| Formula | Case | Theory | Remark | log10[uptake rate on Ru(0001) / uptake rate on HfO2] at 150 °C | log10[uptake rate on Ru(0001) / uptake rate on HfO2] at 250 °C | log10[uptake rate on Ru(0001) / uptake rate on HfO2] at 350 °C |
|---|---|---|---|---|---|---|
| bare Ru(0001) versus amorphous HfO2 with 6.7 OH per nm² | initial uptake of (cyclopentadienyl)tris(dimethylamido)hafnium after the inhibitor acetylacetone (enol) (100 Pa; a full layer wherever it stays), precursor at 10 Pa | transition-state theory on optB88-vdW//r2SCAN+rVV10 (no better than guessing on published processes) | r2SCAN+rVV10 missed its lab check on sticking probabilities; first steps on ideal surfaces, not a film's selectivity; one patch of a glass that a learned potential made; this approach missed its lab check on selectivity; uptake on HfO2 is rough | 19.7 | 16.0 | 13.5 |